## monoclinic VTiCl6 [No. 12], Cd-on-vanadium substitution, 1 in 4
vdW-DF-cx results
computed HOMO-LUMO energy gap ΔEHL: 0.086 eV

## Ru3CoNi2Al6 [I4/mmm], neutral Co-on-Ru antisite (site 2 of 2), 24-atom cell, from the pure elements
MACE-MPA-0 (machine-learned potential) results
formation enthalpy: 0.31 eV